Calculated properties

Within rev-vdW-DF2, the reaction Ru(C2H5)Cp(CO)2* → Ru(C2H5)Cp(CO)* + CO* on Ru(10-11) (remark: the saddle is mainly another motion than the bond's breaking) is found to have a Ru–C distance in the transition state, breaking bond of 2.17 Å, an absolute value of the transition-state imaginary frequency, frozen slab of 26 cm^-1, a net charge on the adsorbate at the saddle point (Bader partitioning) of -0.86 e and a ZPE difference between transition state and initial state of -0.01 eV.